At the r2SCAN level, lanthanum indium chromium sulfide (La3InCrS7) in #1 shows a specific heat cv at 298 K of 0.344 J/g·K.
According to r2SCAN+U, nickel oxide (Ni3O4) in #65 has a specific heat cv at 298 K of 0.530 J/g·K.
At the r2SCAN level, β-Ca2SiO4 in #14 shows a specific heat cv at 298 K of 0.735 J/g·K.
According to r2SCAN+U, Co2GeO3 in #2 has a specific heat cv at 298 K of 0.511 J/g·K.